crystal  symmetry  system  observed  functional  result
Ca2MgPbGe2  P-4m2  biaxially strained by -1.2% in the (110) plane  -  DFT-PBE  V/N 28 Å3/atom
InAlN2  P3m1  ε_[0001] = +3%, uniaxial  Al0.5In0.5N (alloy, wurtzite, P63mc): optical gap 2.56 eV (film, sputtered on sapphire, degenerate n-type 10^20-10^21 cm-3, Burstein-Moss shifted)  HSE06@PBE  calculated lowest direct bandgap 1.626 eV